First-principles data

Task: estimate the DFT (r2SCAN) result for ZnGa2 (P4/mmm) (remark: doubtful: it includes the strain energy of another functional's geometry).
Answer: formation energy 0.08 eV per atom

Q: What does DFT (LDA) give for HgPb3O4 (P4/mmm, tetragonal)?
A: The formation energy is -0.87 eV per atom.